Calculated properties

When the (010) monoclinic AlBi2O6Sc surface (P2_1/c) (11.2 Å film) is calculated with r2SCAN meta-GGA, the EA is 2.98 eV.
When the (11-20) surface of Cs3GaF6 (R-3) (13.4 Å film) is calculated with optPBE-vdW, the EA is 2.15 eV.
When the (11-20) hexagonal CSY2 surface (P6_3/mmc) (5.5 Å film) is calculated with r2SCAN meta-GGA, the EA is 2.83 eV.
We ran vdW-DF-cx on the (100) tetragonal AgAlSe4Zn2 surface (I-42m) (5.8 Å film) and found that its EA is 4.12 eV.
When a sheet of HfW2O8 (P-3m1) (1 layer) is calculated with HISS, the EA is 4.69 eV.
When the (010) monoclinic AsGa4N2P surface (Cm) (3.5 Å film) is calculated with r2SCAN meta-GGA, the EA is 3.07 eV.
When a sheet of MnS2O6F2 (P-3) (1 layer) is calculated with LDA+U, the EA is 2.27 eV.
When the (10-10) trigonal Cs2F6Pb surface (P-3m1) (11.1 Å film) is calculated with DFT-LDA, the EA is 3.75 eV.
We ran r²SCAN+D3(BJ) on a sheet of BiSeBr (P63mc) (2 layers) (remark: doubtful) and found that its EA is 5.18 eV.
When the (001) monoclinic CaPZn surface (C2/m) (12.5 Å film) is calculated with PBEsol+D3(BJ), the EA is 2.20 eV.
We ran r2SCAN meta-GGA on an O dopant on a Cl site (next to 1 Mg and 2 Mn) in a sheet of Cl6Mg2Mn (1 in 18) (remark: doubtful) and found that its EA is 6.05 eV.
We ran TPSS on the (11-20) rhombohedral Cd3Mg2S4Se surface (R3m) (8.2 Å film) and found that its EA is 3.77 eV.
We ran HSE06 hybrid DFT on the (010) surface of ScIrO4 (P21/c) (7.6 Å film) (remark: doubtful) and found that its EA is 6.25 eV.
When the (010) surface of YWN3 (C2/m) (5.3 Å film) is calculated with HSE06 hybrid DFT, the EA is 4.23 eV.
We ran SCAN+rVV10 on the (11-20) rhombohedral Br3CsSr surface (R3c) (16.7 Å film) and found that its EA is 2.09 eV.
When the (010) monoclinic CdCu2S3SeSi surface (Cm) (11.6 Å film) is calculated with r2SCAN meta-GGA, the EA is 4.14 eV.
When the (110) monoclinic CuH2K surface (C2/m) (4.2 Å film) is calculated with r2SCAN meta-GGA, the EA is 1.66 eV.
When the (11-20) rhombohedral AlCrF6 surface (R-3) (12.4 Å film) is calculated with r²SCAN+rVV10, the EA is 6.28 eV.
We ran HSE06 hybrid DFT on the (010) monoclinic Cd2MgTe3 surface (Cc) (13.7 Å film) and found that its EA is 3.53 eV.
When the (010) monoclinic AsCdGeP surface (Cc) (16.5 Å film) is calculated with DFT-LDA, the EA is 4.62 eV.
We ran HSE06 hybrid DFT on the (010) monoclinic AsIn3NSb surface (Cm) (4.1 Å film) and found that its EA is 3.33 eV.
When the (100) orthorhombic MnN3Zn2 surface (Cmc2_1) (9.4 Å film) is calculated with HSE06 hybrid DFT (remark: not the ground state; doubtful: this k-mesh is coarse for a metal), the EA is 4.19 eV.
We ran GGA-PBEsol on the (010) monoclinic SeSr6Te5 surface (C2/m) (6.9 Å film) and found that its EA is 2.87 eV.
When the (11-20) rhombohedral F6MgPb surface (R-3) (13.3 Å film) is calculated with GGA-PBEsol, the EA is 6.79 eV.